First-principles data

According to r2SCAN+rVV10, the Ni(111)/wz-Al₀.₇₅Y₀.₂₅N(0001)/Ni(111) heterostructure under short-circuit conditions (8-cation-plane alloy film, zigzag-chain minority-cation order, Ni (fcc) strained to match, abrupt contacts, single-domain state, planes indexed from the contact P points away from) (remark: not checked against measurements) has a layer-resolved out-of-plane cation–anion polar shift (cation layer 1) of 0.57 angstrom, a layer-resolved out-of-plane cation–anion polar shift (cation layer 2) of 0.58 angstrom, a layer-resolved out-of-plane cation–anion polar shift (cation layer 3) of 0.58 angstrom, a layer-resolved out-of-plane cation–anion polar shift (cation layer 4) of 0.58 angstrom, a layer-resolved out-of-plane cation–anion polar shift (cation layer 5) of 0.58 angstrom and a layer-resolved out-of-plane cation–anion polar shift (cation layer 6) of 0.59 angstrom.

At the r2SCAN+rVV10 level, a shorted thin-film capacitor of wurtzite-structured GaN(0001) with N-terminated VN(111) as top and bottom electrodes (8 cation layers thick, VN (NaCl structure) strained to the film's in-plane lattice, single-domain state, abrupt interfaces, layer 1 on the negative bound-charge side) (remark: not checked against measurements; an electrode reconstructed) shows a layer-resolved out-of-plane cation–anion polar shift (cation layer 1) of 0.65 angstrom, a layer-resolved out-of-plane cation–anion polar shift (cation layer 2) of 0.64 angstrom, a layer-resolved out-of-plane cation–anion polar shift (cation layer 3) of 0.64 angstrom, a layer-resolved out-of-plane cation–anion polar shift (cation layer 4) of 0.64 angstrom, a layer-resolved out-of-plane cation–anion polar shift (cation layer 5) of 0.64 angstrom and a layer-resolved out-of-plane cation–anion polar shift (cation layer 6) of 0.64 angstrom.

At the r2SCAN+rVV10 level, tetragonal (P4mm) PbTiO₃(001) sandwiched between short-circuited Fe(001) electrodes (17 cation planes terminated by TiO₂, bcc Fe strained to the film's in-plane lattice, abrupt single-domain, planes counted from the interface the polarization points away from) (remark: not checked against measurements) shows a layer-resolved out-of-plane cation–anion polar shift (cation layer 1) of 0.36 angstrom, a layer-resolved out-of-plane cation–anion polar shift (cation layer 2) of 0.40 angstrom, a layer-resolved out-of-plane cation–anion polar shift (cation layer 3) of 0.32 angstrom, a layer-resolved out-of-plane cation–anion polar shift (cation layer 4) of 0.42 angstrom, a layer-resolved out-of-plane cation–anion polar shift (cation layer 5) of 0.31 angstrom and a layer-resolved out-of-plane cation–anion polar shift (cation layer 6) of 0.42 angstrom.

According to r2SCAN+rVV10, a ferroelectric Pca2_1 HfO₂(111) film sandwiched between Ru(0001) electrodes under short-circuit conditions (6 cation planes thick, hcp Ru strained to fit the film, abrupt single-domain model, polarization counted from cubic fluorite, with 1 O added for each outermost cation at its top interface, polarized away from the top interface, planes counted from the interface that the polarization points away from) (remark: not checked against measurements) has a layer-resolved out-of-plane cation–anion polar shift (cation layer 1) of 0.22 angstrom, a layer-resolved out-of-plane cation–anion polar shift (cation layer 2) of 0.12 angstrom, a layer-resolved out-of-plane cation–anion polar shift (cation layer 3) of 0.14 angstrom, a layer-resolved out-of-plane cation–anion polar shift (cation layer 4) of 0.14 angstrom, a layer-resolved out-of-plane cation–anion polar shift (cation layer 5) of 0.14 angstrom and a layer-resolved out-of-plane cation–anion polar shift (cation layer 6) of 0.18 angstrom.

According to r2SCAN+rVV10, a metal-ferroelectric-metal stack of (111)-oriented Pca2_1 Hf₀.₅Zr₀.₅O₂ and Ir(111) electrodes at zero bias (6 cation planes thick, ordered alloy, fcc Ir strained to fit the film, abrupt single-domain model, polarization counted from cubic fluorite, with 1/2 F added for each outermost cation at its top interface, polarized toward the top interface, planes counted from the interface that the polarization points away from) (remark: not checked against measurements) has a layer-resolved out-of-plane cation–anion polar shift (cation layer 1) of 0.15 angstrom, a layer-resolved out-of-plane cation–anion polar shift (cation layer 2) of 0.20 angstrom, a layer-resolved out-of-plane cation–anion polar shift (cation layer 3) of 0.19 angstrom, a layer-resolved out-of-plane cation–anion polar shift (cation layer 4) of 0.20 angstrom, a layer-resolved out-of-plane cation–anion polar shift (cation layer 5) of 0.20 angstrom and a layer-resolved out-of-plane cation–anion polar shift (cation layer 6) of 0.10 angstrom.

At the r2SCAN+rVV10 level, a shorted thin-film capacitor of wurtzite-structured Al₀.₆₇Sc₀.₃₃N(0001) with Ti-terminated TiN(111) as top and bottom electrodes (8 cation planes thick, ordered alloy with zigzag chains of the rarer cation, rock-salt TiN strained to fit the film, abrupt single-domain model, with Ta in place of the metal of the electrode's first plane at its top interface, polarized away from the top interface, planes counted from the interface that the polarization points away from) (remark: not checked against measurements; the electrode is strained by up to 5.6%; an electrode reconstructed) shows a layer-resolved out-of-plane cation–anion polar shift (cation layer 1) of 0.61 angstrom, a layer-resolved out-of-plane cation–anion polar shift (cation layer 2) of 0.52 angstrom, a layer-resolved out-of-plane cation–anion polar shift (cation layer 3) of 0.53 angstrom, a layer-resolved out-of-plane cation–anion polar shift (cation layer 4) of 0.54 angstrom, a layer-resolved out-of-plane cation–anion polar shift (cation layer 5) of 0.54 angstrom and a layer-resolved out-of-plane cation–anion polar shift (cation layer 6) of 0.54 angstrom.

At the r2SCAN+rVV10 level, a (001)-oriented ferroelectric PbZr₀.₅Ti₀.₅O₃ film (P4mm) sandwiched between short-circuited nickel-terminated NiAl(001) electrodes (17 cation planes thick, ending in PbO, ordered alloy, CsCl-type NiAl strained to fit the film, abrupt single-domain model, planes counted from the interface that the polarization points away from) (remark: not checked against measurements) shows a layer-resolved out-of-plane cation–anion polar shift (cation layer 1) of 0.50 angstrom, a layer-resolved out-of-plane cation–anion polar shift (cation layer 2) of 0.29 angstrom, a layer-resolved out-of-plane cation–anion polar shift (cation layer 3) of 0.46 angstrom, a layer-resolved out-of-plane cation–anion polar shift (cation layer 4) of 0.33 angstrom, a layer-resolved out-of-plane cation–anion polar shift (cation layer 5) of 0.45 angstrom and a layer-resolved out-of-plane cation–anion polar shift (cation layer 6) of 0.34 angstrom.

According to r2SCAN+rVV10, a shorted thin-film capacitor of wurtzite-structured Zn₀.₆₇Mg₀.₃₃O(0001) with Ir-terminated IrAl(001) as top and bottom electrodes (8 cation monolayers (ML), ordered zigzag-chain arrangement of the rarer cation, CsCl-type IrAl lattice-matched to the film by strain, ideal abrupt interfaces, one domain, counting starts at the interface at the tail of P) (remark: not checked against measurements; the electrode is strained by up to 6.2%) has a layer-resolved out-of-plane cation–anion polar shift (cation layer 1) of 0.55 angstrom, a layer-resolved out-of-plane cation–anion polar shift (cation layer 2) of 0.62 angstrom, a layer-resolved out-of-plane cation–anion polar shift (cation layer 3) of 0.62 angstrom, a layer-resolved out-of-plane cation–anion polar shift (cation layer 4) of 0.62 angstrom, a layer-resolved out-of-plane cation–anion polar shift (cation layer 5) of 0.62 angstrom and a layer-resolved out-of-plane cation–anion polar shift (cation layer 6) of 0.62 angstrom.

According to r2SCAN+rVV10, tetragonal (P4mm) PbZr₀.₅Ti₀.₅O₃(001) sandwiched between short-circuited Pd(001) electrodes (16 cation planes thick, ending in (Zr,Ti)O2 below and PbO above, ordered alloy, fcc Pd strained to fit the film, single domain, polarized away from the top interface, planes counted from the interface that the polarization points away from) (remark: not checked against measurements; an interface reacted) has a layer-resolved out-of-plane cation–anion polar shift (cation layer 1) of 0.80 angstrom, a layer-resolved out-of-plane cation–anion polar shift (cation layer 2) of 0.34 angstrom, a layer-resolved out-of-plane cation–anion polar shift (cation layer 3) of 0.41 angstrom, a layer-resolved out-of-plane cation–anion polar shift (cation layer 4) of 0.31 angstrom, a layer-resolved out-of-plane cation–anion polar shift (cation layer 5) of 0.42 angstrom and a layer-resolved out-of-plane cation–anion polar shift (cation layer 6) of 0.31 angstrom.

At the r2SCAN+rVV10 level, tetragonal (P4mm) PbTiO₃(001) sandwiched between short-circuited Rh(001) electrodes (film of 16 cation layers, bottom termination TiO₂, top termination PbO, face-centred cubic Rh electrodes matched to the film lattice, ideal abrupt interfaces, single-domain, P directed away from the bottom interface, planes numbered from the bottom interface) (remark: not checked against measurements) shows a layer-resolved out-of-plane cation–anion polar shift (cation layer 1) of 0.32 angstrom, a layer-resolved out-of-plane cation–anion polar shift (cation layer 2) of 0.45 angstrom, a layer-resolved out-of-plane cation–anion polar shift (cation layer 3) of 0.34 angstrom, a layer-resolved out-of-plane cation–anion polar shift (cation layer 4) of 0.47 angstrom, a layer-resolved out-of-plane cation–anion polar shift (cation layer 5) of 0.34 angstrom and a layer-resolved out-of-plane cation–anion polar shift (cation layer 6) of 0.47 angstrom.

According to r2SCAN+rVV10, the W(110)/wz-AlN(0001)/W(110) heterostructure under short-circuit conditions (8 cation planes thick, bcc W strained to fit the film, abrupt single-domain model, polarized from bottom to top, with one N vacancy in the layer of cation plane 3 from the bottom, one per 42 Å², neutral cell, planes counted from the interface that the polarization points away from) (remark: not checked against measurements) has a layer-resolved out-of-plane cation–anion polar shift (cation layer 1) of 0.50 angstrom, a layer-resolved out-of-plane cation–anion polar shift (cation layer 2) of 0.50 angstrom, a layer-resolved out-of-plane cation–anion polar shift (cation layer 4) of 0.62 angstrom, a layer-resolved out-of-plane cation–anion polar shift (cation layer 5) of 0.62 angstrom, a layer-resolved out-of-plane cation–anion polar shift (cation layer 6) of 0.62 angstrom and a layer-resolved out-of-plane cation–anion polar shift (cation layer 7) of 0.62 angstrom.

At the r2SCAN+rVV10 level, the RuAl(110)/wz-AlN(0001)/RuAl(110) stack in short circuit (8 cation planes thick, CsCl-type RuAl strained to fit the film, abrupt single-domain model, polarized from bottom to top, with one N vacancy in the outermost layer at the bottom interface, one per 83 Å², neutral cell, planes counted from the interface that the polarization points away from) (remark: not checked against measurements; the electrode is strained by up to 6.2%; an electrode reconstructed) shows a layer-resolved out-of-plane cation–anion polar shift (cation layer 1) of 0.55 angstrom, a layer-resolved out-of-plane cation–anion polar shift (cation layer 2) of 0.59 angstrom, a layer-resolved out-of-plane cation–anion polar shift (cation layer 3) of 0.59 angstrom, a layer-resolved out-of-plane cation–anion polar shift (cation layer 4) of 0.59 angstrom, a layer-resolved out-of-plane cation–anion polar shift (cation layer 5) of 0.59 angstrom and a layer-resolved out-of-plane cation–anion polar shift (cation layer 6) of 0.60 angstrom.

At the r2SCAN+rVV10 level, the Ir(111)/wz-Al₀.₈₆B₀.₁₄N(0001)/Ir(111) heterostructure under short-circuit conditions (8-cation-plane alloy film, zigzag-chain minority-cation order, Ir (fcc) strained to match, abrupt contacts, single-domain state, planes indexed from the contact P points away from) (remark: not checked against measurements) shows a layer-resolved out-of-plane cation–anion polar shift (cation layer 1) of 0.49 angstrom, a layer-resolved out-of-plane cation–anion polar shift (cation layer 2) of 0.55 angstrom, a layer-resolved out-of-plane cation–anion polar shift (cation layer 3) of 0.55 angstrom, a layer-resolved out-of-plane cation–anion polar shift (cation layer 4) of 0.55 angstrom, a layer-resolved out-of-plane cation–anion polar shift (cation layer 5) of 0.55 angstrom and a layer-resolved out-of-plane cation–anion polar shift (cation layer 6) of 0.55 angstrom.

At the r2SCAN+rVV10 level, a metal-ferroelectric-metal stack of (111)-oriented Pca2_1 Hf₀.₅Zr₀.₅O₂ and Rh(111) electrodes at zero bias (6 cation planes thick, ordered alloy, fcc Rh strained to fit the film, abrupt single-domain model, polarization counted from cubic fluorite, with 1/2 O added for each outermost cation at its top interface, polarized toward the top interface, planes counted from the interface that the polarization points away from) (remark: not checked against measurements) shows a layer-resolved out-of-plane cation–anion polar shift (cation layer 1) of 0.17 angstrom, a layer-resolved out-of-plane cation–anion polar shift (cation layer 2) of 0.21 angstrom, a layer-resolved out-of-plane cation–anion polar shift (cation layer 3) of 0.21 angstrom, a layer-resolved out-of-plane cation–anion polar shift (cation layer 4) of 0.20 angstrom, a layer-resolved out-of-plane cation–anion polar shift (cation layer 5) of 0.21 angstrom and a layer-resolved out-of-plane cation–anion polar shift (cation layer 6) of 0.25 angstrom.